Computed values

We ran OFR2 on SrPdH6 in R-3m (-2.25% uniaxial strain along [0001], other dimensions held) and found that its ΔE vs. the undeformed cell is 1.255 meV atom⁻¹ and its longitudinal stress in uniaxial tension (+) or compression (−) is -1.521 GPa.